Simulation summary

Calculations on the exchange of a solute Cu atom with a neighboring Ru vacancy in elemental ruthenium (#194) (jump distance 2.64 Å, fractional displacement (0.33, 0.67, 0.5)) with r2SCAN + a wind-force scattering model (remark: this method missed its lab check; the calculated sign isn't robust; its sign is often wrong in transition metals) yield an electron-wind parameter K = ρZ_wind for I ∥ jump vector, counted negative when the wind drives the atom along the electron flow of 19 μΩ cm, a K (= ρ·Z_wind, j ∥ c, negative along the electron flow) of 16 μΩ cm and an electron-wind parameter K, effective wind charge number multiplied by resistivity, current in the basal plane perpendicular to c (negative sign: push along the electron flow) of 24 μΩ cm.